* CoTaTe2 (No. 14): r2SCAN+rVV10 formation enthalpy -0.30 eV per atom